Calculated properties

r2SCAN on r2SCAN+rVV10 geometries predicts that one Ar atom in amorphous Zr2Al2O7 (remark: not checked against measurements; a learned potential made the glass) has a solution energy at the most stable site (relative to the free gas, negative if bound, median of 5 cells) of 1.62 eV. HSE06 predicts that Ca on Ga's site in β-Ga2O3 [C2/m] (charge +1, spin 1, on the Ga site with 6 O at a mean 2.00 Å, about C1 symmetry, nucleus: Ga with 4 O at 1.81 to 1.91 Å, 1.91 Å from the atom with the most spin) (remark: the isotropic part lacks core polarization) has a ⁶⁹Ga A-tensor eigenvalue of least magnitude of -34.7 MHz, an intermediate-magnitude principal value of the ⁶⁹Ga hyperfine tensor of -37.0 MHz and a principal value of A(⁶⁹Ga) with the greatest magnitude of -38.1 MHz.